Calculated properties

HSE06 predicts that the Y-H pair (Y_Zr–Hᵢ) in monoclinic ZrO₂ (space group P2₁/c) (charge -1, spin 1/2, about C1 symmetry, nucleus: H with 1 O at 0.98 Å and 1 Zr at 2.35 Å, part of the defect, 2.35 Å from the atom with the most spin) (remark: this charge is never the stable one) has a principal ¹H hyperfine value (smallest in size) of 4.66 MHz, a principal ¹H hyperfine value (middle in size) of 5.64 MHz and a principal ¹H hyperfine value (largest in size) of 12.5 MHz.